Calculated properties

substitutional Sc (for Al) at the Al3Sc/wurtzite-AlN (111)/(000-1) coincidence interface, AlN N-terminated, antisite coverage of 1 per 1.16 nm², lattice matching 4:13 (surface cells), θ = 13.9°, ε(AlN) = 3.2%, 3.2%
functional: DFT (r2SCAN)
remark: this method missed its lab check; an idealized interface, with no sites tried inside the AlN; the conductor would break within itself first; the fracture surfaces are metastable; includes a transfer of charge that parted faces wouldn't have
Rice–Wang ΔW_sep per antisite atom, antisite on the AlN fracture surface (negative = embrittling): -4.21 eV
change in the ideal work of separation per unit area, antisite on the AlN fracture surface: -0.58 J/m^2

Al substituting for Ni at the NiAl(110)/Si-terminated 3C-SiC(111) coincidence interface, antisite coverage of 1 per 1.16 nm², lattice matching 10:14 (surface cells), θ = 10.9°, ε(SiC) = 1.4%, -0.6%
functional: RPBE
remark: the same calculation in r2SCAN missed its lab check; an idealized interface, with no sites tried inside the SiC; includes a transfer of charge that parted faces wouldn't have
Rice–Wang ΔW_sep per antisite atom, antisite on the SiC fracture surface (negative = embrittling): -1.13 eV

substitutional Si_Ti at the coincidence-site interface of C54-structure TiSi2(001) with wurtzite-structure AlN(000-1) terminated by N, 0.79 nm² per antisite atom, 4:9 coincidence of surface unit cells, 0.1° in-plane rotation, strain in AlN of 2.5% and 1.9%, a-axis shortest and c-axis longest
functional: RPBE
remark: the same calculation in r2SCAN missed its lab check; an idealized interface, with no sites tried inside the AlN; the fracture surfaces are metastable; may depend strongly on the coverage; the conductor would break within itself first
Rice–Wang ΔW_sep per antisite atom, antisite on the TiSi2 fracture surface (negative = embrittling): -1.38 eV